Simulation summary

Calculations on substitutional sulfur complexed with substitutional carbon in germanium-I (lowest-energy configuration for each charge state) with HSE06 yield a change in formation energy at a hydrostatic volume change of -1.5% (charge 0) of -128 meV, a change in formation energy at a hydrostatic volume change of +1.5% (charge 0) of 118 meV, a change in formation energy at -2% biaxial strain in the (001) plane in the most favourable orientation (charge 0) of -256 meV, a change in formation energy at +2% biaxial strain in the (001) plane in the most favourable orientation (charge 0) of 175 meV, a change in formation energy at -1% strain under uniaxial stress along [110] in the most favourable orientation (charge 0) of -126 meV and a change in formation energy at +1% strain under uniaxial stress along [110] in the most favourable orientation (charge 0) of -21 meV. Calculations on the reaction chd* → cyclo[CH2CHCHCHCHCH]* + H* on Ru(0001) precovered with 1.9 (Cp) per nm² (1.59 nm² cell, chd: 1,3-cyclohexadiene) with r²SCAN+rVV10//rev-vdW-DF2 (remark: the same calculation in rev-vdW-DF2 missed its lab check on clean surfaces' barriers) yield an activation barrier from the adsorbed reactant of 0.11 eV. With rev-vdW-DF2, we obtain for CHOH adsorbed on Ir(211) already carrying 12.8 F adatoms per square nanometre (periodic surface cell of 1.09 square nanometres) a shortest bond from adsorbate C to surface Ir of 1.95 Å, a C-H bond length within the adsorbate of 1.11 Å, a C-O bond length within the adsorbate of 1.26 Å and a O-H bond length within the adsorbate of 1.03 Å. Calculations on the band of the antisymmetric stretch of H bonded to Hf and Si (the lower in wavenumber of 2 such; one mode per cell) at the reacting site after the step O-H* + SiH3(NSi2H6) → O-SiH3* + disilazane on hydroxylated monoclinic HfO₂(1̄11) slab carrying 2.3 bridging and 2.3 terminal OH groups per square nanometer (slab model with a cell area of 1.3 nm²) with r²SCAN+rVV10 (remark: not checked against measurements; the product may have lower forms) yield an infrared intensity (per cell, field normal to the surface) of 88 km/mol. Calculations on the step [SiF₃(SiH₂BH₃)]⁻ + CH₃C(O)OOH → [SiF₃(OSiH₂BH₃)]⁻ + CH₃COOH in aqueous medium (pure water as a continuum only, non-dissociated solutes at 1 mol/L) with PBE0-D3(BJ)/SMD//B3LYP-D4 (remark: checked against only a few measurements) yield a Gibbs energy of reaction at 25 °C of -502.2 kJ/mol. Calculations on one nitrogen atom introduced into the amorphous W₆₄B₂₀N₁₆ structure (mean of the per-cell values) with r²SCAN (remark: not checked against measurements; a cell of the glass isn't fully settled; the settled glass's own saddles weren't calculated, which makes the barrier unsure; exchange with the host's own atoms wasn't searched, and may be easier; a learned potential made the glass) yield a zero-point correction to the activation energy of permeation (from N2 gas) of 0.00 eV. Calculations on the aqueous Zn(OH)(H₂O)₂-SH + HBr reaction (Zn–S cleavage, ZnS cluster model) (direct mechanism with no adduct intermediate, 3 additional explicit waters, preformed etchant complex at 1 mol/L) with ωB97M-V/SMD//B3LYP-D4 (remark: this method missed its lab check; the metal has fewer neighbors than in many solids, so may react far more easily than its film; the metal may hold too few waters; ωB97M-V's barriers on metals are below measured ones) yield a Gibbs energy barrier at 25 °C (largest rise from the reactants or any minimum reached first, even off the path) of 58.9 kJ/mol and a log10 of the Eyring rate per bond in s⁻¹ (25 °C, 1 mol/L of preassociated etchant) of 2.5. Calculations on Zn-Zr co-doped wurtzite GaN with 16.7% Zn and 16.7% Zr on the cation sites ((0001) epitaxial film, biaxial strain of 0%, alloy modelled by one Ga₃₂Zn₈Zr₈N₄₈ SQS, spatially uniform P reversal passing through hexagonal BN-like layers) with r²SCAN (remark: not checked against measurements) yield a switching barrier of 360.3 meV per formula unit, an energy of the reversed state relative to the start, with the dopants left in place of -3.8 meV per formula unit and a spontaneous polarization (half the charge switched along c) of 121.0 μC/cm².